Calculated properties

rev-vdW-DF2 gives Ni3Sn (I4/mmm, tetragonal) (-2% biaxial strain in the (110) plane) a D(E) averaged from about 0.2 eV below to about 0.2 eV above EF of 0.621 states/eV per atom and a ⟨vF⟩ of 4.218 10⁵ m/s. DFT (LDA) gives TaW2Mo (Immm, orthorhombic) (at 16 GPa) a D(E) averaged from about 0.2 eV below to about 0.2 eV above EF of 0.389 states/eV per atom and a ⟨vF⟩ of 8.286 10⁵ m/s. DFT-r2SCAN gives AgInSn (Ima2, orthorhombic) a D(E) averaged from about 0.2 eV below to about 0.2 eV above EF of 0.389 states/eV per atom, an intraband plasma frequency ωp (isotropic average) of 6.944 eV and a direction-averaged ρλ of 11.32 10⁻¹⁶ Ω m². PBEsol+SOC predicts that Ti6Ga2C (P4/mmm, tetragonal) has a D(E) averaged from about 0.2 eV below to about 0.2 eV above EF of 1.058 states/eV per atom. DFT-PBEsol predicts that AgRhSe2 (R-3m) has a D(E) averaged from about 0.2 eV below to about 0.2 eV above EF of 0.384 states/eV per atom and a ⟨vF⟩ of 3.032 10⁵ m/s. DFT-r2SCAN gives HfTiLi (P4/nmm) a D(E) averaged from about 0.2 eV below to about 0.2 eV above EF of 0.841 states/eV per atom. rVV10 gives TaBS (R-3m, rhombohedral) (on the lattice of TaBSe) a D(E) averaged from about 0.2 eV below to about 0.2 eV above EF of 0.164 states/eV per atom. DFT-PBEsol gives NbAu2 (P6/mmm, hexagonal) (at 12 GPa) a D(E) averaged from about 0.2 eV below to about 0.2 eV above EF of 0.296 states/eV per atom and a ⟨vF⟩ of 6.625 10⁵ m/s. DFT-HSE06 gives TiSTe (P63mc, hexagonal) a D(E) averaged from about 0.2 eV below to about 0.2 eV above EF of 0.313 states/eV per atom. mBEEF gives BaZn2AlGe (Imm2) a D(E) averaged from about 0.2 eV below to about 0.2 eV above EF of 0.269 states/eV per atom. DFT-PBEsol predicts that BaRuZnGe2 (I-4m2) has a D(E) averaged from about 0.2 eV below to about 0.2 eV above EF of 0.596 states/eV per atom, an isotropic shear modulus μ (Hill approximation) of 29.80 GPa, a polycrystalline Young's modulus (Hill) of 77.06 GPa, a C11 of 124.5 GPa, a C12 of 44.84 GPa and a C13 of 48.42 GPa. MN12-SX gives Ni3S (Cmcm, orthorhombic) a D(E) averaged from about 0.2 eV below to about 0.2 eV above EF of 0.287 states/eV per atom. r²SCAN+rVV10+SOC gives In4AlAs2Bi3 (Imm2, orthorhombic) a D(E) averaged from about 0.2 eV below to about 0.2 eV above EF of 0.045 states/eV per atom. DFT (LDA) gives SrZn2 (P6/mmm, hexagonal) a D(E) averaged from about 0.2 eV below to about 0.2 eV above EF of 0.712 states/eV per atom and a ⟨vF⟩ of 5.699 10⁵ m/s. rev-vdW-DF2 predicts that Ni7Ag (Fm-3m) (on the lattice of Pd7Ag) (remark: doubtful) has a D(E) averaged from about 0.2 eV below to about 0.2 eV above EF of 2.062 states/eV per atom. DFT-PBEsol gives CGe3 (P-4m2, tetragonal) a D(E) averaged from about 0.2 eV below to about 0.2 eV above EF of 0.113 states/eV per atom, an isotropic shear modulus μ (Hill approximation) of 64.04 GPa, a polycrystalline Young's modulus (Hill) of 158.7 GPa, a C11 of 175.1 GPa, a C12 of 59.58 GPa and a C13 of 65.25 GPa.